monoclinic HfO2 [P21/c], Sc on Hf's site next to W on Hf's site, charge 0, spin 1/2, about C1 symmetry, nucleus: Hf with 7 O at 2.04 to 2.29 Å, 3.39 Å from the atom with the most spin by HSE06 → atomic spin population (Voronoi partitioning) 0.007 electrons, d-projected spin magnetization within the atom's PAW sphere 0.007 electrons
aqueous cleavage of the Si-O bond of Si(OH)3-OC(O)CH3 (a cluster model of deposited SiO2) by acid hydrolysis with H3O⁺, 3 added explicit waters, c(etchant) = 1 mol/L, along the associative path by ωB97M-V/C-PCM//B3LYP-D4 (remark: this method missed its lab check; the change with temperature is unreliable; probably too high, as the hydronium must stay beside the bond) → log10 of the Eyring rate constant per bond (s⁻¹) at 80 °C and 1 M etchant 1.7, log10 of the Eyring rate constant per bond (s⁻¹) at 160 °C and 1 M etchant 1.7
penetration of atomic chlorine into the aluminum-terminated (110) surface of Al$_3$Ti, θ = 1.4 Cl atoms nm⁻², penetration from the preferred surface site to the preferred site 2.15–5 Å deep by r²SCAN+rVV10 on rescaled rev-vdW-DF2 geometries (remark: not checked against measurements; the saddle leads to a state with a displaced host atom) → overall ΔE‡ (no ZPE correction) 6.02 eV
the aqueous cleavage of the Si-O bond of SiH(SiH3)2-OH (a cluster model of silicon) by OH⁻, 3 further explicit waters, etchant at 1 mol/L, associative path by r²SCAN-D4/SMD//B3LYP-D4 (remark: this method missed its lab check) → effective activation Gibbs energy at 25 °C (maximum rise above the lowest preceding minimum, reactants included) 53.0 kJ mol⁻¹, log10 of the Eyring rate constant per bond (s⁻¹) at 25 °C and 1 M etchant 3.5
amorphous gallium-zinc oxide (1:5 Ga:Zn), O atom (bonded to 4 Zn; 3.91 Å from the defect) at interstitial H (charge +1; as a hydroxyl; nearest metals Zn at 2.4 Å, Ga at 2.5 Å, Zn at 2.6 Å, Zn at 2.6 Å and Zn at 2.8 Å) by r2SCAN (remark: not checked against measurements; a learned potential made the glass; includes a lasting rearrangement of the glass; without the cell's charged background, about 0.2 eV higher per unit of positive charge; with the core hole its sign may differ) → O 1s BE shift (initial state only) vs. mean O BE of the defect-free film 0.16 eV, initial-state O 1s core-level binding energy shift relative to the same atom in the defect-free structure 0.10 eV
amorphous indium-zinc oxide (2:1 In:Zn), In atom (bonded to 4 O; to 5 O without the defect; 2.29 Å from the defect) at an O vacancy holding one H (charge +1; as H on metal; the missing O was bonded to 3 In and 1 Zn; nearest metals In at 1.9 Å, In at 2.3 Å, In at 2.3 Å, Zn at 2.7 Å and In at 3.3 Å) by HSE06 on r²SCAN geometries (remark: such values missed their lab check, which had only other elements; a learned potential made the glass) → ¹¹⁵In NMR quadrupolar coupling parameter C_Q 195 MHz
ferroelectric orthorhombic (Pca2_1) Hf$_{0.5}$Zr$_{0.5}$O$_2$(111) sandwiched between short-circuited Pt(111) electrodes, 6 cation planes thick, ordered alloy, fcc Pt strained to fit the film, abrupt single-domain model, polarization counted from cubic fluorite, with Nb in place of all the outermost cations and 1/2 O added for each outermost cation at its top interface, polarized away from the top interface by RPBE on r²SCAN+rVV10 geometries (remark: not checked against measurements; an electrode reconstructed) → normal component of the electric field within the film (negative if directed against the polarisation) 2.7 MV/cm
reaction Si$_3$H$_8$* + I* -> SiH$_3$SiH$_2$SiH$_2$* + HI* on silicon-terminated Mo$_3$Si(110) precovered with 5.9 I/nm², A = 1.35 nm² by harmonic transition-state theory on r²SCAN+rVV10//rev-vdW-DF2 (remark: the same calculation in rev-vdW-DF2 missed its lab check on clean surfaces' barriers; the layer rearranges into a higher form than its reference, and a lower one may exist) → common logarithm of the rate constant of the back reaction in s⁻¹ per site, at 300 °C and unit coverages -2.5
reaction Cu(dmap)2* → Cu(CH3N(CH3)CH2CH(CH2)O)(dmap)* + H* on Al-terminated θ-CuAl2(001) precovered with 1.6 dmap per nm², 1.83 nm² cell, dmap: 1-dimethylamino-2-propoxide by harmonic transition-state theory on optB88-vdW//rev-vdW-DF2 (remark: the same calculation in rev-vdW-DF2 missed its lab check on clean surfaces' barriers; the layer rearranges into a higher form than its reference, and a lower one may exist; the surface itself rearranges; may be too fast, as any rise to the separated fragments isn't counted) → log₁₀ of the forward rate constant k$_f$ (s⁻¹) at 200 °C -7.1, log₁₀ of the forward rate constant k$_f$ (s⁻¹) at 300 °C -3.6, log₁₀ of the forward rate constant k$_f$ (s⁻¹) at 400 °C -1.1
amorphous GeSe, reaction Ge-Ge + H2 → Ge-H + H-Ge of one molecule with one Ge-Ge bond, at one 2.7 Å bond picked for a low transition state, with the attacked Ge bonded to 3 Se and 1 Ge, and the leaving Ge to 2 Se and 2 Ge at angles of 101°, 113° and 127° to the bond by r²SCAN+rVV10 (remark: this method missed its lab check on reaction energies; a learned potential made the glass; other bonds change too) → reaction energy ΔE referenced to the isolated molecule and the bare glass, negative if favorable 0.49 eV
Nb$_2$O$_5$ glass, reaction Nb-O + NH3 → Nb-NH2 + H-O of one molecule with one Nb-O bond, single typical site: bond length 2.01 Å, Nb under attack with 5 O neighbors, departing O with 3 Nb neighbors and angles to the bond of 105° and 124° by r²SCAN+rVV10 (remark: barely checked against measurements; a learned potential made the glass; other bonds change too; probably about 0.2 eV too low, to judge by coupled cluster on molecules; the search is unsure in glasses with a metal; includes the molecule's move from another atom, where it may react more easily) → E$_{TS}$ − E(lowest state of the molecule beside the bond) 1.76 eV
post-reaction complex of the ligand exchange SnCl$_2$ + GeH$_4$ → SnHCl + GeH$_3$Cl in the gas phase, calculated as a singlet by ωB97M-V//ωB97X-D3(BJ) (remark: not checked against measurements) → enthalpy relative to the separated reactants at 298 K 40.0 kJ mol⁻¹
amorphous gallium-zinc oxide (2:1 Ga:Zn), O atom (bonded to 2 Ga and 1 Zn; 3.84 Å from the defect) at interstitial H (charge -1; as H on metal; nearest metals Ga at 1.5 Å, Ga at 2.5 Å, Ga at 2.8 Å, Ga at 3.0 Å and Ga at 3.1 Å) by r2SCAN (remark: such values missed their lab check; a learned potential made the glass; usually not the lowest form at this charge) → ¹⁷O quadrupolar coupling constant C_Q 5.66 MHz, EFG asymmetry parameter η 0.40
monoclinic gallium sesquioxide, Va$_\text{Ga}$-S$_\text{O}$ pair, charge 0, spin 1/2, on the Ga site with 4 O at a mean 1.84 Å and the O site with 3 Ga at a mean 1.87 Å, about C1 symmetry, nucleus: O with 3 Ga at 1.83 to 1.99 Å, 3.14 Å from the atom with the most spin by r²SCAN on HSE06 geometries (remark: a lower, rearranged state exists) → ¹⁷O quadrupolar coupling constant C$_Q$ 5.06 MHz, atomic spin population (Voronoi partitioning) 0.025 electrons
a free-standing (111) film of 6 cation layers cut from polar orthorhombic (Pca21) ZrO2, polar axis c, with 1 × (OH⁻ added on the positive face and H⁺ added on the negative face), doped with 1 Al for Zr and 1 interstitial H per 46 Å² cell, dopants in the outermost cation layer at the polarization's positive face by LDA on r²SCAN+rVV10 geometries (remark: not checked against measurements) → Al dopant formation energy with α-Al2O3 and H$_2$O as sources and monoclinic ZrO$_2$ as sink -0.422 eV per Al
gallium mononitride, point defect Pt$_\text{i}$, charge +4, atom: Pt with 6 N at 2.08 to 2.36 Å and 3 Ga at 2.40 to 2.45 Å, part of the defect by r2SCAN → ground-state q$_{Bader}$(Pt) 0.74 e
free-standing La$_2$O$_3$ (0001) thin film of 4 cation layers (hexagonal, P-3m1), 1 × (O → 2 F) on every face per 53 Å² cell, 2×2 surface cell, indices w.r.t. the 3.9 × 3.9 × 6.1 Å cell by PBEsol on r²SCAN+rVV10 geometries (remark: not checked against measurements; it may have no barrier to the lower form; only metastable) → surface formation energy (mean of both faces, relative to the crystal and free HF and H2O at 0 K) 0.14 J m⁻², energy relative to the bulk hexagonal (P-3m1) phase and free HF and H2O at 0 K 58.3 meV per cation, formation energy of the F-substituted slab from the clean slab and HF with loss of H$_2$O, per O replaced by 2 F (negative if favourable) -2.182 eV, magnitude of the vacuum-level offset between the two faces 0.06 eV
reaction NiCp(NO)* → Ni(NO)* + (Cp)* on Ni/Si-terminated NiSi(111) precovered with 5.2 Cl per nm², A = 1.16 nm² by optB88-vdW//rev-vdW-DF2 (remark: the same calculation in rev-vdW-DF2 missed its lab check on clean surfaces' barriers; the saddle has no imaginary mode on a rigid slab; the surface itself rearranges; the layer rearranges into a higher form than its reference, and a lower one may exist; the search may have missed a lower arrangement of the layer; a lower path may have been missed; DFT didn't follow the whole path) → apparent activation energy relative to the gas-phase reactant 0.09 eV
baddeleyite (zirconium(IV) oxide), point defect Mg$_\text{Zr}$, net magnetization 1 μB (q = +1), 0 μB (q = 0) by HSE06 (remark: the same atoms are lower as another defect; such values missed their lab check) → accepting-mode phonon energy ħΩ for charge state +1, along the +1/0 configuration coordinate 38 meV, Franck–Condon shift d$_{FC}$ in charge state 0, from the geometry of charge state +1 1.48 eV, Huang–Rhys factor in charge state 0, starting from the geometry of charge state +1 30, accepting-mode phonon energy ħΩ for charge state 0, along the +1/0 configuration coordinate 46 meV, emission FWHM at 0 K for electron capture in charge state +1 0.65 eV
aluminium nitride, point defect Mo$_\text{Al}$, charge 0, spin 1/2, about Cs symmetry, nucleus: Al with 4 N at 1.87 to 1.91 Å, 2.84 Å from the atom with the most spin, mean of 2 alike by PBEsol on HSE06 geometries (remark: the ground state is unsure) → aluminum-27 nuclear quadrupole coupling eQV_zz/h -3.55 MHz, atomic spin population (Voronoi partitioning) 0.012 electrons
amorphous indium-zinc oxide (1:3 In:Zn), O atom (bonded to 1 In and 3 Zn; 3.30 Å from the defect) at an O vacancy (charge +2; the missing O was bonded to 1 In and 3 Zn; nearest metals Zn at 2.4 Å, In at 2.4 Å, Zn at 2.5 Å, Zn at 2.7 Å and Zn at 2.9 Å) by HSE06 on r²SCAN geometries (remark: such values missed their lab check; a learned potential made the glass) → ¹⁷O quadrupolar coupling constant C_Q -0.84 MHz
carborundum [#186], substitutional Cl on the C site at the C-core 90° Shockley partial in the basal plane, 4H polytype, Burgers vector 1/3⟨1-100⟩, line along ⟨11-20⟩, glide plane (0001), core structure: glide set, with the double-period reconstruction, one defect per 12.3 Å of line by r2SCAN (remark: this method missed its lab check in Si) → defect–dislocation interaction energy, attraction counted as positive, Fermi energy 0.48 eV above the valence band edge 1.94 eV, defect–dislocation interaction energy, attraction counted as positive, Fermi energy 2.4 eV above the valence band edge 4.25 eV
first transition state of H$_2$O$_2$-mediated Zr-O bond cleavage in the ZrO$_2$ cluster model ZrF$_3$-OZr(OH)$_3$ in water, keeping the O-O bond of H$_2$O$_2$ intact, 3 further explicit waters, etchant at 1 mol/L, a path on which the metal first binds the new group; at this point: Zr-O forms by ωB97M-V/SMD//B3LYP-D4 → Wiberg bond order between the central Zr and the leaving O 0.55, Wiberg bond index of the forming Zr–O bond 0.07
gaseous RhCp(CO)(thf)⁻, doublet, in loosely held pieces, anion of: carbonyl(cyclopentadienyl)(tetrahydrofuran)rhodium by ωB97X-D3(BJ) → ZPVE 5.698 eV
Al(CH$_3$)$_2$Cl adsorbate on gamma-TiAl(110) (Al termination) precovered with I at 6.6 nm⁻², A = 1.37 nm² by rev-vdW-DF2 (remark: the surface itself rearranges; the layer rearranges into a higher form than its reference, and a lower one may exist; an adsorbed state may be short-lived; may include a further rebuilding of the surface) → net atoms-in-molecules (AIM) charge of the adsorbate -0.09 e, ΔWF on adsorption -0.09 eV, wavenumber of the stiffest harmonic adsorbate mode 3020 cm^-1
MoF$_6$(ads) on clean Al(111), molecularly adsorbed at 0.91 per nm² by rev-vdW-DF2 (remark: the same calculation in r2SCAN+rVV10 missed its lab check; at best metastable, as a reacted form is lower in r2SCAN+rVV10) → energy of adsorption, negative when adsorption is favorable -3.02 eV
rutile TiO$_2$ with 2 Ti replaced by W, plus 1 Ti vacancy, per 16 formula units, energetically lowest arrangement found, zero-stress geometry, Fmm2, a$_{rutile}$ ≤ b$_{rutile}$ (ideal rutile cell) by PBEsol (remark: the same calculation in PBEsol on the r2SCAN+rVV10 structure missed its lab check) → electronic contribution to the permittivity along a 7.08, ε^∞_bb 7.08, optical dielectric constant along the c axis 7.92
reaction Ru(Me-amd)(CO)2* → Ru(CO)2* + Me-amd* on Al/Ru-terminated RuAl(110), Me-amd: N,N'-dimethylacetamidinate by RPBE//rev-vdW-DF2 (remark: only an estimate, as no saddle converged) → activation energy (E$_a$) relative to the adsorbed reactant state 0.77 eV
gaseous Mo(HCOO)CpCl2 by r²SCAN-D4//ωB97X-D3(BJ) (remark: the singlet is spin-contaminated, so the true gap may be twice this) → ΔE(triplet → singlet) 32.3 kJ mol⁻¹
α-aluminum(III) oxide [#167], Si$_\text{Al}$-Si$_\text{Al}$ pair, charge +1, spin 1/2, about C1 symmetry, nucleus: O with 1 Si at 1.73 Å and 3 Al at 1.89 to 2.07 Å, 1.73 Å from the atom with the most spin by r²SCAN on HSE06 geometries (remark: this charge is never the stable one; the sign means little, as η is near 1) → ¹⁷O quadrupolar coupling constant C$_Q$ -2.93 MHz
amorphous indium-zinc oxide (5:1 In:Zn), Zn atom (with a share of the trapped electrons; neighbours O at 1.94, 1.96 and 2.06 Å; nearest metal In at 2.65 Å; 4.12 Å from the defect) at interstitial H (charge -1; as a hydroxyl; nearest metals In at 2.5 Å, In at 2.6 Å, In at 2.6 Å, In at 2.8 Å and In at 2.9 Å) by r2SCAN (remark: a learned potential made the glass; it may ionize in a larger cell; metals trap two of the electrons, and in HSE06 such forms are almost never as stable as charge +1) → change in s-orbital occupation in the atomic sphere relative to the same atom in the defect-free structure 0.04
PtSSe (S-Pt-Se from the bottom) on SnS$_2$ bilayer with the top layer displaced halfway from the AbC AcB toward the AbC BaC stacking, stacking sequence read from the bottom up, capital letters denote anions, lattice-matched by strain by r²SCAN+rVV10 (remark: not checked against measurements) → stacking energy with respect to AbC AcB 17.40 meV per unit cell, vertical separation between the closest atomic planes of neighboring layers 3.110 Å, electrostatic potential of the top vacuum region relative to the bottom one 625.5 mV